Calculated properties

r²SCAN-D4//ωB97X-D3(BJ) predicts that the gas-phase ion-pair formation e⁻ + Ti(NMe2)(OH) → Ti(OH)⁺ + NMe2⁻ + e⁻ (remark: not checked against measurements; an electronic state is unsure) has a thermodynamic threshold energy at 0 K of 9.56 eV.
B2GP-PLYP-D3(BJ)//ωB97X-D3(BJ) gives the gas-phase DEA reaction SeHCl + e⁻ → SeH⁻ + Cl (remark: not checked against measurements) a thermodynamic threshold energy at 0 K of 0.35 eV.
PBE0-D3(BJ)//ωB97X-D3(BJ) gives the gas-phase dissociative electron attachment e⁻ + AlMe3(OMe2) → AlMe2(OMe2) + CH3⁻ (remark: not checked against measurements) a thermodynamic threshold energy at 0 K of 3.60 eV.
PBE0-D3(BJ)//ωB97X-D3(BJ) gives the gas-phase dissociative electron attachment e⁻ + SnMe3(NHMe) → SnMe3⁻ + NHMe (remark: not checked against measurements) a thermodynamic threshold energy at 0 K of 1.35 eV.